Computed values

Formula	Symmetry	Case	Functional	Result
ScCr2AlO6	R3	-0.8% uniaxial strain along [0001]	rigid-ion Morse (force field)	volume per atom 9.9 Å^3/atom
Ge3Sn2C3	P-6m2	-	r2SCAN+rVV10	electronic DOS in a window of about ±0.2 eV centered on the Fermi energy 0.333 states/eV per atom